{"compound": "BaMgCu2", "space_group": "R-3m", "method": "r2SCAN", "reflectance (450 nm) [%]": 44, "reflectance (550 nm) [%]": 64, "reflectance (633 nm) [%]": 68, "reflectance (650 nm) [%]": 68}
{"compound": "Ca7Sn2GeN2", "space_group": "Cmmm", "method": "r2SCAN", "field gradient Vzz (Sn) [×10²¹ V/m²]": -26.7, "field gradient's asymmetry (Sn)": 0.37, "field gradient Vzz (Ge) [×10²¹ V/m²]": -1.52, "field gradient's asymmetry (Ge)": 0.80, "quadrupole coupling size (Ge) [MHz]": 7.18, "highest NQR line (Ge) [MHz]": 1.13}
{"compound": "Cu6Zn6Sn", "space_group": "Immm, orthorhombic", "method": "r2SCAN", "mean Bader charge (Cu) [e]": -0.19, "mean Bader charge (Zn) [e]": 0.15, "mean Bader charge (Sn) [e]": 0.21}
{"compound": "BaV(BO3)2", "space_group": "R-3, rhombohedral", "method": "r²SCAN+U", "electron mass (in the ab plane) [m_e]": 1.9, "electron mass (along c) [m_e]": 4.1}
{"compound": "Ca2LaSi6", "space_group": "P6/mmm, hexagonal", "method": "r2SCAN", "reflectance (450 nm) [%]": 42, "reflectance (550 nm) [%]": 58, "reflectance (633 nm) [%]": 70, "reflectance (650 nm) [%]": 71}
{"compound": "LaNiGeSi", "space_group": "Cmcm", "method": "r2SCAN", "plasma frequency [eV]": 4.22, "rms Fermi velocity [×10⁵ m/s]": 5.64, "resistivity times mean free path [×10⁻¹⁶ Ω m²]": 16.6, "lowest plasma frequency [eV]": 3.40, "highest plasma frequency [eV]": 4.63, "resistivity times mean free path along best axis [×10⁻¹⁶ Ω m²]": 14.2}
{"compound": "Rb2PuI4Br2", "space_group": "C2/m, monoclinic", "method": "r²SCAN+U", "mean Bader basin volume (Rb) [Å³]": 32.5, "mean Bader basin volume (Pu) [Å³]": 20.2, "mean Bader basin volume (I) [Å³]": 54.0, "mean Bader basin volume (Br) [Å³]": 42.7}
{"compound": "K2PtCl4", "space_group": "P4/mmm, tetragonal", "method": "r²SCAN+rVV10", "electron effective mass [m_e]": 0.89}
{"compound": "CsKSnO3", "space_group": "Cmcm", "system": "119Sn Mössbauer spectrum", "method": "r2SCAN", "isomer shift against CaSnO3 or SnO2 (Sn) [mm/s]": 0.46, "quadrupole splitting (Sn) [mm/s]": -0.60, "field gradient Vzz (Sn) [×10²¹ V/m²]": 6.62, "field gradient's asymmetry (Sn)": 0.76}
{"compound": "Rb2NaLiS2", "space_group": "Ibam, orthorhombic", "method": "r2SCAN", "r2SCAN gap without the coupling [eV]": 3.26}
{"compound": "Ag2AuSn4", "space_group": "C2/m, monoclinic", "method": "r2SCAN", "elastic constant (C11) [GPa]": 109, "elastic constant (C12) [GPa]": 48.2, "elastic constant (C13) [GPa]": 52.6, "elastic constant (C22) [GPa]": 97.2, "elastic constant (C23) [GPa]": 62.6, "elastic constant (C33) [GPa]": 97.5}
{"compound": "Y2CoIr4Si3", "space_group": "P-4m2, tetragonal", "method": "r2SCAN", "sizes of spin moments (with spin-orbit coupling, Co) [μB]": 2.01, "net spin moment (with spin-orbit coupling) [μB per formula unit]": 2.00}